TaN(001)–amorphous HfO2–TaN(001) junction with O added at an areal density of 4.8 nm⁻², O atom (bonded to 1 Ta at 2.10 Å and 3 Hf at 2.12 to 2.34 Å; 2.6 Å from the defect's centre; 2.0 Å into the amorphous HfO2 from the electrode's outer plane) at an O vacancy (2.0 Å into the amorphous HfO2 from the electrode's outer plane) in a stack
functional: PBEsol ΔSCF on r²SCAN geometries
remark: atoms' shifts narrowly missed their lab check; one small model of the interface; the stack has a lower, rebuilt form; includes a wider rearrangement of the stack; atoms move off their sites; the shift's zero is unsure by a few tenths of an eV
O 1s binding energy shift with respect to the average in defect-free amorphous HfO2 at 3–5.5 Å from the metal: 0.08 eV
O 1s initial-state BE shift relative to the average for atoms between 3 and 5.5 Å from the metal in pristine amorphous HfO2: 0.35 eV
final-state (screening) contribution to the O 1s binding-energy shift with respect to the mean peak position 3–5.5 Å from the metal in amorphous HfO2 without the defect: -0.27 eV

polar orthorhombic (Pca21) HfO2 with Be on 3.12% of the cation sites and compensating vacancies on 1.56% of the O sites, (111)-oriented film at 0% epitaxial strain, biaxial, one Hf31BeO63 special quasirandom structure, uniform switching in which polar layers become spacers and vice versa
functional: r²SCAN+rVV10
remark: not checked against measurements
energy of the switched state referenced to the as-built state, dopants staying on the same sites: -2.0 meV per formula unit
ferroelectric polarization Ps along c, half of the total reversal 2P_s: 47.8 μC/cm2
projection of the spontaneous electric polarisation onto the film normal: 28.0 μC/cm2

protolytic elimination of HN(CH3)2 from SiH3N(CH3)2 + CH3C(O)OH to form SiH3OC(CH3)(O) in the gas phase
functional: transition-state theory with Eckart tunneling on ωB97M-V//ωB97X-D3(BJ)
remark: this method missed its lab check on rates; overstated, as the saddle lies below the reactants
base-10 logarithm of the limiting high-pressure rate constant k∞ in cm³ molecule⁻¹ s⁻¹ at 100 °C: -12.4
base-10 logarithm of the limiting high-pressure rate constant k∞ in cm³ molecule⁻¹ s⁻¹ at 200 °C: -13.0
base-10 logarithm of the limiting high-pressure rate constant k∞ in cm³ molecule⁻¹ s⁻¹ at 300 °C: -13.4
base-10 logarithm of the limiting high-pressure rate constant k∞ in cm³ molecule⁻¹ s⁻¹ at 400 °C: -13.6

O solutes at the coherent Σ3 (112) twin, tilt axis [1-10], in bcc W, interstitial, 8.13 solute atoms/nm²
functional: LAK + Landauer transport
remark: the same calculation in r2SCAN missed its lab check on pure metals' clean boundaries; may not be converged
ΔRA relative to the clean boundary: 0.6 fΩ m²
area-normalized resistance: 1.71 fΩ m²
mean electron reflection probability: 55.6 %
area-normalized Landauer conductance: 0.3250 ×10¹⁵ S/m²

β-Si3N4(0001) with 6.0 NH2 and 6.0 NH per nm², band of the N-H stretch of NH bonded to Hf and Si (one mode per cell) at the reacting site after the step N-H* + N-HfCl3* → (N)2HfCl2* + HCl (earlier: HfCl4 binds at N-H and loses Cl as HCl), 1.5 nm² cell
functional: r²SCAN+rVV10
remark: such values missed their lab check in r2SCAN+rVV10; the product may have lower forms
wave number (harmonic): 3446 cm-1
band position with Morse anharmonic correction: 3288 cm-1
harmonic frequency of the deuterated isotopologue (D replacing H): 2516 cm-1

bond-breaking step CH3OH* → CH2OH* + H* on fluorine-precovered rhodium (111), 11.9 F nm⁻², A = 1.01 nm²
functional: RPBE//rev-vdW-DF2
remark: not checked against measurements; includes a transfer of charge that depends on the cell, and is probably overstated
reaction energy with each species adsorbed separately: 0.21 eV

In-Ga-O in the amorphous phase (In:Ga at. ratio 1:5), O atom (bonded to 1 In and 3 Ga; 3.19 Å from the defect) at an O vacancy (charge 0; the missing O was bonded to 3 Ga; nearest metals Ga at 1.5 Å, Ga at 2.0 Å, Ga at 2.1 Å, In at 3.5 Å and Ga at 3.7 Å)
functional: DFT-r2SCAN
remark: such values missed their lab check; a learned potential made the glass
oxygen-17 quadrupolar coupling C_Q: -2.32 MHz
quadrupole asymmetry parameter η: 0.83

Ga-Zn-O in the amorphous phase (Ga:Zn at. ratio 1:5), O atom (bonded to 4 Zn; 3.31 Å from the defect) at an O vacancy (charge +2; the missing O was bonded to 4 Zn; nearest metals Zn at 2.0 Å, Zn at 2.2 Å, Zn at 2.6 Å, Zn at 2.9 Å and Zn at 3.3 Å)
functional: DFT-r2SCAN
remark: not checked against measurements; a learned potential made the glass; without the cell's charged background, about 0.2 eV higher per unit of positive charge; with the core hole its sign may differ
initial-state O 1s core-level binding energy shift relative to the O average in the defect-free film: 0.31 eV
O 1s binding energy shift without final-state effects, relative to the same atom in the absence of the defect: 0.61 eV

O vacancy with added H near the amorphous HfO2/amorphous SiO2 interface, within non-crystalline SiO2, 0.8 Å from interface no. 1
functional: HISS
remark: one site in one model; not checked against measurements
passivation reaction energy referenced to H2 molecules, with the Fermi level at mid-gap of amorphous HfO2 (negative = exothermic): -0.11 eV

hexagonal Ti5Si3 [P6_3/mcm], fluorine trapped by the titanium vacancy, lowest-energy Ti site, F with 5 Ti neighbours, energy includes V_Ti formation, referenced to gaseous F2 and elemental Ti
functional: RPBE on rescaled r²SCAN geometries
remark: not checked against measurements; a site further from the vacancy may bind it more
E_sol (no ZPE): -0.72 eV
heat of solution with the ZPE correction calculated in r2SCAN: -0.71 eV

an extra Sb atom in amorphous TiB2, relaxed from the largest voids, mean over sites
functional: RPBE on r²SCAN geometries
remark: the same calculation in r2SCAN missed its lab check; a learned potential made the glass; an estimate, as the glass settled further at some sites; the glass settled further at some sites; other atoms move most in some hops; single hops understate the barrier to diffusion
saddle-point solution energy of the lowest-barrier hop vs. bulk Sb: 5.04 eV

Hf2Si2O5N2 in non-crystalline form, reaction Hf-N + H2 → Hf-H + H-N of one molecule with one Hf-N bond, cleavage of one 2.05 Å bond selected for a low-lying TS, attacked Hf coordinated to 4 O and 1 N, departing N to 1 Si and 2 Hf at 99° and 122° relative to the cleaved bond
functional: rev-vdW-DF2 on r²SCAN+rVV10 geometries
remark: not checked against measurements; a learned potential made the glass; the search is unsure in glasses with a metal
reactant complex energy with respect to the isolated molecule and the empty glass: 0.51 eV

the reaction CH3CH2I* → C2H5* + I* on Ru(0001) precovered with 9.8 O per nm², 1.02 nm² cell
functional: r²SCAN+rVV10//rev-vdW-DF2
remark: the same calculation in rev-vdW-DF2 missed its lab check on clean surfaces' barriers; the layer rearranges into a higher form than its reference, and a lower one may exist; a structure isn't fully relaxed
Ea of the reverse step, with the products adsorbed apart as the reference: 1.41 eV

alpha-As2Te3, Fe_i
functional: DFT-HSE06
remark: this charge state isn't settled
Fe–Te nearest-neighbour bond length for charge +2: 2.61 angstrom
Fe–As nearest-neighbour bond length for charge +1: 2.43 angstrom
Fe–As nearest-neighbour bond length for charge -2: 2.38 angstrom

amorphous In-Ga-Zn oxide (In:Ga:Zn = 2:1:3), O atom (bonded to 1 In and 3 Zn; 1.91 Å from the defect) at interstitial H (charge +1; as a hydroxyl; nearest metals Zn at 2.4 Å, Zn at 2.4 Å, In at 2.5 Å, In at 2.6 Å and In at 2.7 Å)
functional: HSE06 on r²SCAN geometries
remark: such values missed their lab check; a learned potential made the glass
oxygen-17 quadrupolar coupling C_Q: -3.72 MHz

otherwise H-covered Si(110), loss peak (mostly the Si-H stretch of SiH bonded to three Si) in the infrared difference spectrum (after less before, reacting groups only, field normal to the surface, 20 cm-1 line width) of the step BCl3(g) → BCl2* + Cl* (at two bonded surface atoms (bare Si and bare Si)), 1.3 nm² cell
functional: r²SCAN+rVV10
remark: not checked against measurements; the product may have lower forms
infrared (IR) absorption intensity lost per simulation cell, as for one line of the same height: 28 km/mol